Simulation summary

interstitial H atom near the interface of a Si₄O₅N₂ layer on Si(001), 2.4 Å from interface 1 into the Si, q = +1: bonded to 2 Si, q = -1: bonded to 1 Si; hybrid DFT (HSE06) (remark: one site in one model; a metastable level; its depth differs with its charge; this method missed its lab check; includes rebonding); vertical charge transition level above the Si VBM (charge 0 → +1): 0.85 eV; ionic relaxation energy in charge state +1 after a vertical transition from charge state 0: 0.17 eV; configuration-coordinate difference ΔQ between the +1 and 0 charge states: 5.1 amu^½ Å
•Si≡Si3 defect near the HfO₂/Si(001) interface, 0.7 Å deep in Si, interface 2, bottom Si(001)/HfO₂ interface; hybrid DFT (HSE06) (remark: one site in one model; one charge is only metastable; this method failed its lab check; includes rebonding); vertical charge transition level above the Si VBM (charge +1 → 0): 0.43 eV; ionic relaxation energy in charge state 0 after a vertical transition from charge state +1: 0.54 eV; configuration-coordinate difference ΔQ between the +1 and 0 charge states: 9.7 amu^½ Å
nitrided-SiO₂/Si(110), Si dangling bond (backed by three Si, a centre of the Pb family) near the interface, distance from interface 1 into the Si: 0.8 Å; hybrid DFT (HSE06) (remark: one site in one model; this method failed its lab check); vertical charge transition level above the Si VBM (charge +1 → 0): 0.34 eV; ionic relaxation energy in charge state 0 after a vertical transition from charge state +1: 0.24 eV; vertical charge transition level above the Si VBM (charge 0 → +1): -0.11 eV; ionic relaxation energy in charge state +1 after a vertical transition from charge state 0: 0.21 eV; configuration-coordinate difference ΔQ between the +1 and 0 charge states: 2.3 amu^½ Å
silicon dangling bond with one oxygen and two silicon neighbors close to the interface of a HfO₂/SiO₂ bilayer on Si(001) (model 2), 0.6 Å deep in Si, interface 4, bottom Si(001)/SiO₂ interface; hybrid DFT (HSE06) (remark: one site in one model; this method failed its lab check); vertical charge transition level above the Si VBM (charge +1 → 0): 0.67 eV; ionic relaxation energy in charge state 0 after a vertical transition from charge state +1: 0.48 eV; configuration-coordinate difference ΔQ between the +1 and 0 charge states: 3.1 amu^½ Å